| compound | space group | system | functional | energy of formation [eV/atom] | measured |
|---|---|---|---|---|---|
| Nb4Rh4P4H | #6 | no spin | r²SCAN | -0.83 | - |
| BaMg7Cd24Te32 | Fmm2 | - | HSEsol | -0.67 | - |
| α-lanthanum metaborate | - | - | r²SCAN | -2.98 | - |
| Nb2Pd3Se8 | Pbam | - | r²SCAN+rVV10 | -0.71 | - |
| Mg7HgCd8Te4Se12 | #1 | - | HSEsol | -0.92 | - |
| bismuth titanate niobate | #4 | - | r²SCAN | -2.19 | - |
| elpasolite Cs2NaInBr6 | - | - | r²SCAN+rVV10 | -1.64 | - |
| LaCeN2 | R-3m | - | r²SCAN | -1.62 | - |
| double perovskite Ca2FeMoO6 | - | - | r²SCAN+U | -2.56 | - |
| zircon-type neodymium chromate(V) | - | - | PBE0 | -2.56 | - |
| Pb15HgO16 | Cm | - | HSE06+D3 | -0.97 | - |
| MgAuIn | F-43m | - | r²SCAN+rVV10 | -0.43 | - |
| Cs4K2CuSi2O8 | #136 | - | r²SCAN | -2.16 | - |
| SnSeS2 | #11 | - | r²SCAN+rVV10 | -0.17 | - |
| forsterite (Mg2SiO4) | Pnma | - | HSE | -2.93 | formation enthalpy -2176.9 kJ/mol, or -3.2232 eV/atom (single crystal, 298.15 K, HF solution calorimetry) |
| strontium hafnium titanium oxide Sr24Hf5TiO36 | #147 | - | r²SCAN | -3.21 | - |
| Ca2P2S6 | #12 | - | r²SCAN | -1.19 | - |
| lanthanum iridium antimonide La5IrSb2 | #62 | - | r²SCAN | -1.09 | - |
| iron hafnium zirconium oxide FeHf14ZrO32 | #1 | - | r²SCAN0 | -3.69 | - |
| Zr-Ni-Ga compound ZrNi3Ga2 | #194 | - | r²SCAN | -0.53 | - |
| Y4O4S3 | #38 | - | r²SCAN | -3.17 | - |
| Zr8O7Se9 | #146 | no spin | r²SCANh | -2.47 | - |
| silver zirconium oxide AgZr7O16 | #1 | - | r²SCAN | -3.19 | - |
| Sr8Pt7HfTe8O48 | #149 | - | r²SCANh | -1.69 | - |
| Zn3Mo2O9 | P21/m | - | r²SCAN | -1.93 | - |
| Sr7Cu16TiO24 | Cm | - | r²SCAN | -1.51 | - |
| CsSb3O8 | #15 | - | r²SCAN | -1.53 | - |
| chalcopyrite silver gallium diselenide | - | - | HSE | -0.58 | formation enthalpy -0.6203 eV/atom (298 K, EMF) |
| W-Cr compound W11Cr5 | #6 | - | GGA-PBEsol | 0.09 | - |
| manganese scandium oxide MnSc2O4 | #227 | - | r²SCAN | -3.29 | - |
| CoTiO3 | R-3 | - | r²SCAN+U | -2.51 | formation enthalpy -1207.5 kJ/mol (trigonal, 298 K) |
| Co16Si15Bi | #225 | - | r²SCAN | -0.17 | - |